DFT results

Rh1 Ru1 Y1 [Imma] | r²SCAN | principal EFG component V$_{zz}$ at the Rh site: -6.53 ×10²¹ V/m² | asymmetry parameter η of the Rh EFG tensor: 0.13
Au1 Lu1 Se3 Sr1 [P2$_{1}$/m] | r2SCAN+rVV10 | E$_{form}$: -1.65 eV/atom
La2 Ru1 Y1 [Cmcm] | r²SCAN | mean interband ε″ (800–2500 nm): 45
Al1 Cd1 Cl6 In1 [P312] | r2SCAN+rVV10 | valence-band hole effective mass within the ab plane: 1.1 m_0 | effective hole mass along the crystallographic c axis: 0.51 m_0
In1 Zn3 Zr4 [P4/mmm] | r²SCAN | indium 5p occupation number per atom: 2.3 | indium 5p band centre (filled states only, Fermi level at zero): -2.89 eV
Ca2 Rh4 Sb3 Sc1 [P$\bar{4}$m2] | r²SCAN | average QTAIM atomic volume of Ca: 14.3 Å^3 | average QTAIM atomic volume of Sc: 11.6 Å^3 | average QTAIM atomic volume of Rh: 23.6 Å^3 | average QTAIM atomic volume of Sb: 24.7 Å^3
Y2NiIn2Sn4 [Cmmm] | r²SCAN | E$_{form}$: -0.48 eV/atom
P1 Te5 Y5 [C2/m] | r2SCAN+rVV10 | density of states at the Fermi energy including spin-orbit interaction: 0.35 per eV per atom
Sb1 Te5 [P2/m] | r2SCAN+rVV10 | volume: 31.7 Å³ per atom
α-Gd | r²SCAN | width of the hyperbolic frequency range: 0.00 eV | mean interband ε″ (800–2500 nm): 29
Ag3AuIn3O8 [P-1] | r²SCAN | net magnetization: 0.00 μ_B/atom
Cu3 P1 S1 Se3 [Cm] | r2SCAN + spin-orbit coupling | valence-band split-off energy: 0.098 eV | spin splitting ΔE$_{VB}$: 9 meV | valence-band spin-splitting strength α$_{v}$: 0.29 eV Å | conduction-electron spin splitting: 1 meV | conduction-band spin-splitting constant α: 0.14 eV Å